DFT results

one-shot HSE06 on r²SCAN+rVV10 orbitals and geometries run on unsupported 6-cation-layer HfO2 (-111) slab cleaved from the monoclinic P21/c phase, scandium doping in the second cation plane, 2 Sc in place of Hf plus 1 O vacancy per 44 Å², bare surfaces (remark: not checked against measurements; includes a move of the O vacancy to the surface) finished: Sc dopant solution energy vs. bixbyite Sc2O3 taken in and monoclinic HfO2 expelled = 0.441 eV per Sc